wurtzite InN, substitutional tantalum impurity at the indium site, q = +2 / DFT (PBEsol) (remark: from a small supercell, whose images affect the defect strongly) / distance from Ta to N (the 4 nearest N): 1.97 Å